[DFT-r2SCAN] ordered PdGa0.5Al0.5 (P2_1) (remark: metallic, and in good metals electrons carry most of the heat): Pugh's ductility index (B/G) = 2.48, longitudinal sound velocity v_L = 5.27 km s⁻¹, transverse sound velocity = 2.70 km s⁻¹, average sound velocity = 3.02 km s⁻¹, θ_Debye = 368 K, minimal lattice thermal conductivity (k_min) = 1.0 W/mK
[r2SCAN+rVV10] PbLiCsS2 (C2/m): electron effective mass along b = 0.39 m0, m_e* at 25° from [10−1] = 0.49 m0, electron effective mass along [101] = 0.78 m0
[r2SCAN+SOC] K2PdS2 (Immm): hole-band spin splitting = 0.00 meV, valence-band spin-splitting strength α_v = 0.00 eV Å, conduction-band spin splitting = 0.00 meV, spin-splitting coefficient α for conduction electrons = 0.00 eV Å
[DFT-r2SCAN] Ni7ZnP2 (I4/mmm): N(E_F) = 0.50 per eV per atom
[r2SCAN+U] Ce4MoO10 (R-3m): Curie transition temperature = 18 K, magnetic transition temperature from mean-field theory (MFT) = 38 K, Θ_CW = 38 K, magnon band width = 15 meV
[DFT-r2SCAN] SrBa2F6 (Immm): elastic constant C44 = 27.9 GPa, elastic constant C55 = 27.8 GPa, elastic constant C66 = 26.5 GPa
[DFT-r2SCAN] AgCeCsS3 (Cmcm): r2SCAN gap without SOC = 1.01 eV
[r2SCAN shifted to the HSE06 gap+SOC] Sr3PoSe2 (P-3m1): computed absorption onset relative to the band gap = 0.83 eV, energy at which direct absorption first reaches 10 per micrometre = 3.15 eV, direct absorption coefficient at 589 nm = 0.00 per μm, limiting efficiency of a 0.5-micrometre-thick solar cell based on the direct absorption spectrum = 10.0 %
[r2SCAN+rVV10] UGa2Br8 (C2/m): magnitude of the spin contribution to the uranium magnetic moment in the presence of SOC = 1.84 μ_B, net μ_spin (SOC) = 1.90 μB per formula unit
[DFT-r2SCAN] Zn4PtRhSi2 (P-6m2): L* = 73, a* coordinate in CIELAB color space = 1, CIELAB yellow-blue coordinate b* = -5, metric chroma C*_ab = 5
[r2SCAN+SOC] FeMn7O10Cl3 (Fm-3m): spin contribution to the magnetization = 0.78 T
[DFT-r2SCAN] ZrSc2S3 (P6_3/mmc): real part of the relative permittivity at 633 nm = -8.7, ε″(633 nm) = 9.8
[DFT-r2SCAN] MgPd2Si2 (Fmmm): mean atoms-in-molecules (AIM) charge on Mg = 1.65 e, mean atoms-in-molecules (AIM) charge on Pd = -0.93 e, mean atoms-in-molecules (AIM) charge on Si = 0.11 e
[DFT-r2SCAN] Zn9La2Sr (R-3m): computed E_g = 0.00 eV
[DFT-r2SCAN] PtNi3La2P4 (P-4m2): centroid of the occupied Pt 5d PDOS (E_F = 0) = -4.18 eV, per-atom electron population of the occupied P(3p) states = 3.6, centroid of the occupied P 3p PDOS (E_F = 0) = -4.44 eV
[DFT-r2SCAN] PdHfF6 (Fm-3m): Pd-site V_zz = 0.00 ×10²¹ V/m², Hf-site V_zz = -0.053 ×10²¹ V/m², hafnium electric field gradient (EFG) asymmetry parameter = 0.00, Hf quadrupolar coupling magnitude = 4.35 MHz, Hf NQR frequency ν_NQR (highest line) = 0.933 MHz, F-site V_zz = 9.54 ×10²¹ V/m²